| formula | space group | case | method | ⁶⁹Ga quadrupole coupling constant [MHz] | spin-up minus spin-down electron count in the atom's Voronoi cell [electrons] |
|---|---|---|---|---|---|
| wurtzite GaN | P63mc | Cd on Ga's site next to interstitial Li, charge +1, spin 1/2, about Cs symmetry, nucleus: Ga with 4 N at 1.94 Å, 1.94 Å from the atom with the most spin, mean of 2 alike | PBEsol on HSE06 geometries | 6.60 | 0.000 |